Computed values

r2SCAN meta-GGA gives Ti8Si (P-3m1) a crystallographic density D_x of 4.63 g/cc, a signed distance to the hull of all other phases (positive above) of 32 meV atom⁻¹, an atomization energy per atom of 4.89 eV atom⁻¹ and an electronic density of states at the Fermi level N(E_F) of 0.57 per eV per atom.
When CoAl (Pm-3m) is measured, the density is 6.04 g/cm³. r2SCAN meta-GGA gives B2 CoAl (Pm-3m) a crystallographic density D_x of 6.27 g/cc, an atomization energy per atom of 4.70 eV atom⁻¹ and an electronic density of states at the Fermi level N(E_F) of 0.182 per eV per atom.